Simulation summary

1. Zr$_3$RhIr$_2$Zn$_3$ in P-62m, #189: r2SCAN meta-GGA electric field gradient V$_{zz}$ at Ir 26.0 ×10²¹ V/m², Ir quadrupolar asymmetry parameter η$_Q$ 0.00, abs(C$_Q$) for Ir 514 MHz, highest Ir NQR frequency 257 MHz
2. NiRhPtAl in I-4m2, #119: r2SCAN meta-GGA electric field gradient V$_{zz}$ at Pt 15.4 ×10²¹ V/m², Pt quadrupolar asymmetry parameter η$_Q$ 0.00
3. Tl2HgPaI6 in R3: r2SCAN+rVV10 electric field gradient V$_{zz}$ at Hg -0.188 ×10²¹ V/m², Hg quadrupolar asymmetry parameter η$_Q$ 0.00, abs(C$_Q$) for Hg 1.76 MHz, highest Hg NQR frequency 0.881 MHz
4. Sc2Ir3Ge in R-3m: r2SCAN meta-GGA electric field gradient V$_{zz}$ at Ir -24.0 ×10²¹ V/m², Ir quadrupolar asymmetry parameter η$_Q$ 0.99
5. Mg8Ir2In in C2/m: r2SCAN meta-GGA electric field gradient V$_{zz}$ at Ir -4.09 ×10²¹ V/m², Ir quadrupolar asymmetry parameter η$_Q$ 0.72, abs(C$_Q$) for Ir 80.8 MHz, highest Ir NQR frequency 43.7 MHz
6. MgHf$_2$Pt$_2$ in P4/mbm, #127: r2SCAN meta-GGA electric field gradient V$_{zz}$ at Hf 18.5 ×10²¹ V/m², Hf quadrupolar asymmetry parameter η$_Q$ 0.60
7. SrNbIr$_2$Al in I-4m2, #119: r2SCAN meta-GGA electric field gradient V$_{zz}$ at Ir 17.4 ×10²¹ V/m², Ir quadrupolar asymmetry parameter η$_Q$ 0.94, abs(C$_Q$) for Ir 344 MHz, highest Ir NQR frequency 196 MHz
8. SrMgAu$_2$Zn$_2$ in P-3m1, #164: r2SCAN meta-GGA electric field gradient V$_{zz}$ at Au 19.7 ×10²¹ V/m², Au quadrupolar asymmetry parameter η$_Q$ 0.00, abs(C$_Q$) for Au 261 MHz, highest Au NQR frequency 130 MHz
9. Y$_5$Ir$_2$ in C2/c, #15: r2SCAN meta-GGA electric field gradient V$_{zz}$ at Ir 22.6 ×10²¹ V/m², Ir quadrupolar asymmetry parameter η$_Q$ 0.39, abs(C$_Q$) for Ir 446 MHz, highest Ir NQR frequency 229 MHz
10. La$_{11}$Pt$_4$In$_9$ in Cmmm, #65: r2SCAN meta-GGA electric field gradient V$_{zz}$ at Pt 39.5 ×10²¹ V/m², Pt quadrupolar asymmetry parameter η$_Q$ 0.47
11. AcScIrO6 in P312: r2SCAN meta-GGA electric field gradient V$_{zz}$ at Ir -0.42 ×10²¹ V/m², Ir quadrupolar asymmetry parameter η$_Q$ 0.86, abs(C$_Q$) for Ir 8.34 MHz, highest Ir NQR frequency 4.66 MHz
12. RhIr2Al3 in P4/mmm: r2SCAN meta-GGA electric field gradient V$_{zz}$ at Ir -1.19 ×10²¹ V/m², Ir quadrupolar asymmetry parameter η$_Q$ 0.00, abs(C$_Q$) for Ir 23.5 MHz, highest Ir NQR frequency 11.8 MHz
13. Mn$_2$PtGa in P4/mmm, #123: r2SCAN meta-GGA electric field gradient V$_{zz}$ at Pt -18.2 ×10²¹ V/m², Pt quadrupolar asymmetry parameter η$_Q$ 0.55
14. SrHg$_2$F$_8$ in I422, #97: r2SCAN meta-GGA electric field gradient V$_{zz}$ at Hg 20.7 ×10²¹ V/m², Hg quadrupolar asymmetry parameter η$_Q$ 0.49
15. RbCuAu$_2$S$_2$ in C2/m, #12: r2SCAN+rVV10 electric field gradient V$_{zz}$ at Au -45.0 ×10²¹ V/m², Au quadrupolar asymmetry parameter η$_Q$ 0.09, abs(C$_Q$) for Au 595 MHz, highest Au NQR frequency 298 MHz
16. LiTl₂AuTe₂ in Ibam, orthorhombic: r2SCAN+rVV10 electric field gradient V$_{zz}$ at Au -2.87 ×10²¹ V/m², Au quadrupolar asymmetry parameter η$_Q$ 0.41, abs(C$_Q$) for Au 38.0 MHz, highest Au NQR frequency 19.5 MHz
17. HgZn$_2$S$_3$ in Fdd2, #43: r2SCAN meta-GGA electric field gradient V$_{zz}$ at Hg 3.79 ×10²¹ V/m², Hg quadrupolar asymmetry parameter η$_Q$ 0.12, abs(C$_Q$) for Hg 35.5 MHz, highest Hg NQR frequency 17.8 MHz
18. PtGa$_5$ in I4/mcm, #140: r2SCAN meta-GGA electric field gradient V$_{zz}$ at Pt 3.20 ×10²¹ V/m², Pt quadrupolar asymmetry parameter η$_Q$ 0.00
19. Pt$_3$AuZn$_8$ in I4/mmm, #139: r2SCAN meta-GGA electric field gradient V$_{zz}$ at Au -0.98 ×10²¹ V/m², Au quadrupolar asymmetry parameter η$_Q$ 0.00, abs(C$_Q$) for Au 13.0 MHz, highest Au NQR frequency 6.48 MHz
20. Cs$_4$AuIBr$_2$ in P2/m, #10: r2SCAN+rVV10 electric field gradient V$_{zz}$ at Au 1.00 ×10²¹ V/m², Au quadrupolar asymmetry parameter η$_Q$ 0.80, abs(C$_Q$) for Au 13.3 MHz, highest Au NQR frequency 7.33 MHz
21. ZrRhIr in P6$_3$/mmc, #194: r2SCAN meta-GGA electric field gradient V$_{zz}$ at Ir -8.53 ×10²¹ V/m², Ir quadrupolar asymmetry parameter η$_Q$ 0.00, abs(C$_Q$) for Ir 168 MHz, highest Ir NQR frequency 84.2 MHz
22. Fe$_2$NiPt$_9$ in P4/mmm, #123: r2SCAN meta-GGA electric field gradient V$_{zz}$ at Fe -0.20 ×10²¹ V/m²
23. HfTiAuIn in P4mm, #99: r2SCAN meta-GGA electric field gradient V$_{zz}$ at Au -24.4 ×10²¹ V/m², Au quadrupolar asymmetry parameter η$_Q$ 0.00, abs(C$_Q$) for Au 323 MHz, highest Au NQR frequency 161 MHz
24. YMg$_2$Pt in Cmcm, #63: r2SCAN meta-GGA electric field gradient V$_{zz}$ at Pt -13.3 ×10²¹ V/m², Pt quadrupolar asymmetry parameter η$_Q$ 0.99
25. Y$_3$Au$_4$Ge$_4$ in Immm, #71: r2SCAN meta-GGA electric field gradient V$_{zz}$ at Au -8.77 ×10²¹ V/m², Au quadrupolar asymmetry parameter η$_Q$ 0.87, abs(C$_Q$) for Au 116 MHz, highest Au NQR frequency 64.9 MHz
26. Sc$_2$AgAu$_2$Zn$_3$ in P-4m2, #115: r2SCAN meta-GGA electric field gradient V$_{zz}$ at Ag 0.03 ×10²¹ V/m²
27. FePdPtAu in P4mm, #99: r2SCAN meta-GGA electric field gradient V$_{zz}$ at Pt 3.11 ×10²¹ V/m², Pt quadrupolar asymmetry parameter η$_Q$ 0.00, electric field gradient V$_{zz}$ at Au 2.15 ×10²¹ V/m², Au quadrupolar asymmetry parameter η$_Q$ 0.00, abs(C$_Q$) for Au 28.4 MHz, highest Au NQR frequency 14.2 MHz
28. Ir$_2$Te$_3$ in R-3c, #167: r2SCAN meta-GGA electric field gradient V$_{zz}$ at Ir 4.38 ×10²¹ V/m², Ir quadrupolar asymmetry parameter η$_Q$ 0.00, abs(C$_Q$) for Ir 86.4 MHz, highest Ir NQR frequency 43.2 MHz
29. Cs$_3$Hg$_2$SnBr$_9$ in P-3m1, #164: r2SCAN+rVV10 electric field gradient V$_{zz}$ at Hg 0.74 ×10²¹ V/m², Hg quadrupolar asymmetry parameter η$_Q$ 0.00, abs(C$_Q$) for Hg 6.90 MHz, highest Hg NQR frequency 3.45 MHz
30. Ti$_3$AuO in Cmcm, #63: r2SCAN meta-GGA electric field gradient V$_{zz}$ at Au 31.0 ×10²¹ V/m², Au quadrupolar asymmetry parameter η$_Q$ 0.24, abs(C$_Q$) for Au 410 MHz, highest Au NQR frequency 207 MHz
31. Sc$_2$IrPd in P4/mmm, #123: r2SCAN meta-GGA electric field gradient V$_{zz}$ at Ir 5.32 ×10²¹ V/m², Ir quadrupolar asymmetry parameter η$_Q$ 0.00
32. Zr$_2$TiAuN in P4/mmm, #123: r2SCAN meta-GGA electric field gradient V$_{zz}$ at Au -8.86 ×10²¹ V/m², Au quadrupolar asymmetry parameter η$_Q$ 0.13, abs(C$_Q$) for Au 117 MHz, highest Au NQR frequency 58.8 MHz